Relaxed structures from a DFT study of the aqueous cleavage of the Al-N bond of Al(OH)2(H2O)-NHAl(OH)2(H2O) (a cluster model of AlN) by HO2⁻ (keeping its O-O bond); 3 further explicit waters

They can include metastable forms and fragments. Learned potentials proposed many of the starting structures.

A reactant or product on its own (7 H and 5 O atoms, charge -1, singlet), relaxed in B3LYP-D4 in a continuum of water:
12
pbc="F F F"
O 1.09 -0.464 1.503
O -0.106 -1.785 -0.334
O -1.117 0.337 -1.647
O -0.802 1.901 0.56
O 0.641 1.855 0.709
H 0.691 -0.624 2.37
H 0.39 -1.293 0.431
H -0.506 0.593 -2.354
H 0.571 -2.298 -0.799
H -0.949 1.394 -0.283
H -0.721 -0.487 -1.247
H 0.819 0.871 1.09
